Computed values

compound, system, method, remark, result
bare Ru(0001), "reaction AlMe3 → C3H8Al* + H* (by C-H scission; AlMe3 = trimethylaluminium) at a full inhibitor layer of bis(dimethylamino)dimethylsilane (bound by SiMe2(NMe2)2 → SiC6H17N2* + ½ H2; 1.9 per nm²), 1.57 nm² cell, gas at 10 Pa", transition-state theory on r2SCAN+rVV10, "not checked against measurements; an unconfirmed saddle; other bonds change too; the inhibitors move aside, over an unknown barrier; with estimated vibrations", "Arrhenius E_a of the reaction from the adsorbed state at 250 °C 0.15 eV; base-10 logarithm of the Arrhenius A factor for reaction from the adsorbed precursor state in s⁻¹ at 250 °C 13.1; log10 of the surface reaction rate constant relative to the adsorbed state, k in s⁻¹, T = 250 °C 11.6; log10 of the rate constant of the reverse reaction in s⁻¹ at 250 °C 6.1; log10 of the reaction probability per surface collision at 250 °C 0.0"
Sc-doped wurtzite GaN with Sc on 33.3% of cation sites, "(0001) film at -1% biaxial strain, one quasi-random Ga32Sc16N48 cell", r2SCAN+rVV10, not checked against measurements, static dielectric tensor component ε_11 = ε_22 at constant strain (3 ∥ c) 10.46; static dielectric constant along c at fixed strain 12.55